Calculations on hexagonal intermetallic Ba2RhCu (P63/mmc) with r2SCAN+rVV10 yield a density of 5.31 g/cm³, an energy above competing phases of -28 meV/atom, a cohesive energy of 3.76 eV/atom and a states at Fermi level of 0.31 per eV per atom.

With r2SCAN+rVV10, we obtain for rhombohedral CdAlSbS (R3m) a density of 4.51 g/cm³, an energy above competing phases of 37 meV/atom and a cohesive energy of 3.28 eV/atom.